DFT results

compound  system  theory  remark  result
AlN(0001) surface with three F atoms per four surface Al atoms  surface F atom (bonded to Al; level with the adsorbate-free surface's top heavy atom; one of 2 alike) beside reacted SiH2Cl2 (split into ClH2Si (on Al and F) and Cl (on Al)), coverage 1.00 per nm²  PBEsol ΔSCF on r2SCAN+rVV10 geometries  its lab check passed, but had no case like this; the slab has an unscreened polarization field; the slab's own field lowers the top's lines by roughly 0.55 eV against the substrate's; other products may be lower  E_B(F 1s) (adsorbate-free surface E_vac = 0, calibrated to one experimental line) 690.14 eV
fluorinated bixbyite In2O3(111) at a bridging F coverage of 3.4 nm⁻²  F atom (in F5Mo; bonded to Mo, and to In of the surface; F-Mo 1.95 Å, F-surface In 2.23 Å) of reacted MoF6 (split into F5MoO (with O from the slab, on In) and F (on In)), coverage 0.56 per nm²  r2SCAN ΔSCF on r2SCAN+rVV10 geometries  its lab check passed, but had no case like this; other products may be lower  E_B(F 1s) (adsorbate-free surface E_vac = 0, calibrated to one experimental line) 691.30 eV
bare (001) surface of C54-TiSi2  F atom (in CF; bonded to C) of reacted CF2 (split into CF (on Si and Ti) and F (on Ti)), coverage 0.64 per nm²  RPBE ΔSCF on r2SCAN+rVV10 geometries  its lab check passed, but had no case like this; the thin slab distorts; the surface is metastable, as it has a lower form; other products may be lower  F 1s BE (vs. E_F, one-point calibration to experiment) 685.43 eV
bare (110)-oriented surface of rutile-structured SnO2  F atom (in F5Mo; bonded to Mo, and to Sn of the surface) of reacted MoF6 (split into F5Mo (on O and Sn) and F (on Sn)), coverage 0.78 per nm²  PBEsol ΔSCF on r2SCAN+rVV10 geometries  its lab check passed, but had no case like this; other products may be lower; less sure, as electrons probably drifted into a level that the hole pulls down  E_B(F 1s) (adsorbate-free surface E_vac = 0, calibrated to one experimental line) 691.77 eV
fluorinated m-HfO2(-111) slab with 18.3 F atoms per nm² of surface  surface F atom (bonded to Hf, and to Mo of the adsorbate; level with the adsorbate-free surface's top heavy atom) beside intact adsorbed MoOCl4, coverage 0.76 per nm²  HSE06 ΔSCF on r2SCAN+rVV10 geometries  its lab check passed, but had no case like this; the surface is metastable, as it has a lower form  E_B(F 1s) (adsorbate-free surface E_vac = 0, calibrated to one experimental line) 691.33 eV
bare GaAs(110)  F atom (bonded to Ga of the surface; F-surface Ga 1.76 Å) of reacted NF3 (split into FN (on As and Ga) and 2 × F (on Ga)), coverage 0.74 per nm²  r2SCAN ΔSCF on r2SCAN+rVV10 geometries  its lab check passed, but had no case like this; other products may be lower  E_B(F 1s) (adsorbate-free surface E_vac = 0, calibrated to one experimental line) 688.48 eV
GaN(10-10) (clean surface)  F atom (bonded to W, and to Ga of the surface; F-W 2.17 Å, F-surface Ga 1.92 Å) of intact adsorbed WF6, coverage 1.01 per nm²  PBEsol ΔSCF on r2SCAN+rVV10 geometries  its lab check passed, but had no case like this; partly dissociated, with a bond stretched by over 18%  E_B(F 1s) (adsorbate-free surface E_vac = 0, calibrated to one experimental line) 690.01 eV
wurtzite ZnO(10-10) fluorinated to 11.9 F/nm²  surface F atom (bonded to 3 Zn; 1.8 Å below the adsorbate-free surface's top heavy atom) beside reacted ClF3 (split into ClF2 (on O and Zn) and F (on Zn)), coverage 0.75 per nm²  PBEsol ΔSCF on r2SCAN+rVV10 geometries  its lab check passed, but had no case like this; the surface is metastable, as it has a lower form; other products may be lower  E_B(F 1s) (adsorbate-free surface E_vac = 0, calibrated to one experimental line) 691.53 eV
Ir(111) with one fcc-bound O atom per four top-layer Ir atoms (2×2 periodicity)  F atom (bonded to Ti, and to Ir of the surface; F-Ti 2.08 Å, F-surface Ir 2.06 Å) of intact adsorbed TiF4, coverage 0.98 per nm²  RPBE ΔSCF on r2SCAN+rVV10 geometries  its lab check passed, but had no case like this; partly dissociated, with a bond stretched by over 18%; a bond of the surface opens  F 1s BE (vs. E_F, one-point calibration to experiment) 683.16 eV
hydroxylated anatase TiO2(001) at a terminal OH coverage of 4.7 nm⁻²  F atom (bonded to Xe, and to Ti of the surface) of intact adsorbed XeF2, coverage 0.78 per nm²  r2SCAN ΔSCF on r2SCAN+rVV10 geometries  its lab check passed, but had no case like this; the real surface's full reconstruction is left out; at best metastable, as a reacted form is lower; less sure, as electrons probably drifted into a level that the hole pulls down  E_B(F 1s) (adsorbate-free surface E_vac = 0, calibrated to one experimental line) 690.67 eV
distorted, bare (100) slab of cubic TaN  F atom (bonded to C, and to Ta of the surface) of intact adsorbed hexafluorobutadiene, coverage 0.65 per nm²  r2SCAN ΔSCF on r2SCAN+rVV10 geometries  its lab check passed, but had no case like this; the thin slab distorts; the surface is metastable, as it has a lower form; the slab is probably too thin, so it may be 0.4 eV off; at best metastable, as a reacted form is lower  F 1s BE (vs. E_F, one-point calibration to experiment) 686.58 eV
hydroxylated m-ZrO2(-111) at a bridging OH coverage of 4.5 nm⁻²  F atom (bonded to Xe, and to Zr of the surface) of intact adsorbed XeF2, coverage 0.75 per nm²  PBEsol ΔSCF on r2SCAN+rVV10 geometries  its lab check passed, but had no case like this; at best metastable, as a reacted form is lower; less sure, as electrons probably drifted into a level that the hole pulls down  E_B(F 1s) (adsorbate-free surface E_vac = 0, calibrated to one experimental line) 689.93 eV